Within PBEsol on HSE06 geometries, fluorine replacing carbon neighboring boron replacing carbon in 4H-SiC [P63mc, no. 186] (4H polytype, charge +1, spin 1/2, on the quasi-cubic site of C and the quasi-cubic site of C, about C1 symmetry, nucleus: Si with 2 C at 1.83 to 1.84 Å and 1 B at 1.87 Å, 3.42 Å from the atom with the most spin) (remark: this charge is never the stable one) is found to have a net spin on the atom (in its Voronoi cell) of 0.133 electrons.